Q: What does DFT (r2SCAN) give for the (11-20) face of Ga$_{3}$AlP$_{2}$Sb$_{2}$ in R3m, No. 160 (6.1 Å film)?
A: The mean nearest-neighbor separation is 2.424 Å, the film thickness (nucleus to nucleus) is 4.915 Å and the shortest nearest-neighbor distance is 2.317 Å.

Q: What does hybrid DFT (HSE06) give for a neutral H$_{\mathrm{i}}$ center in SnGe$_{2}$STe$_{2}$ in Pm, No. 6 (24-atom cell, from the pure elements) (remark: doubtful: it includes the strain energy of another functional's geometry)?
A: The formation energy is 1.38 eV.